According to PBEsol, Al/H co-substituted polar orthorhombic HfO2, Al at 3.12% of the cation sublattice and H at 1.56% of the anion sublattice (zero stress, one Hf31AlO63H SQS supercell, coherent switching path through the t-phase) (remark: the same calculation in r2SCAN+rVV10 missed its lab check; the tetragonal structure is distorted; real films switch at far lower fields) has a theoretical intrinsic coercivity from the steepest slope of the polarization-reversal path, forward of 18.8 MV/cm and an intrinsic coercive field from the maximum slope of the switching path, backward of 16.9 MV/cm.
According to PBE0-D3(BJ)//ωB97X-D3(BJ), the vapor-phase conversion of Pt(CH2CHCH2)2 into PtH(CH2CHCH2)2(SiH3) via SiH4 oxidative addition (remark: the same calculation in ωB97M-V missed its lab check on activation energies) has a 298 K activation enthalpy for the singlet channel measured from the separated-reactant asymptote of 26.4 kJ/mol.
According to DD-PBE0 on HSE06 geometries, a Sc–Zn defect pair (Sc_Ga–Zn_Ga) in GaN (charge 0, spin 1/2, about Cs symmetry, nucleus: Sc with 4 N at 2.06 Å, part of the defect, 5.05 Å from the atom with the most spin) (remark: not checked against measurements) has a scandium-45 quadrupole coupling constant (QCC) of -5.08 MHz.
At the r2SCAN+rVV10 level, a surface Al atom (bonded to 3 O, and to Cl of the adsorbate; 0.2 Å below the adsorbate-free surface's top heavy atom) beside intact adsorbed ZrCl4 on pristine am-Al2O3 surface (surface coverage 0.90 nm⁻²) (remark: one small patch, and a learned potential made the glass; at best metastable, as a reacted form is lower) shows a d_min(Al–O) of 1.68 angstrom, a max. Al-O bond distance of 1.78 angstrom and a bond length between surface Al and adsorbate Cl of 2.25 angstrom.